EuAg5In (space group Pnma) by r²SCAN → formation enthalpy -0.21 eV/atom
V2Ni3Rh3 (space group Pmmm) by r²SCAN → partial DOS of V 3d states at EF per eV and V atom 0.99, partial DOS of Ni 3d states at EF per eV and Ni atom 0.77, partial DOS of Rh 4d states at EF per eV and Rh atom 0.46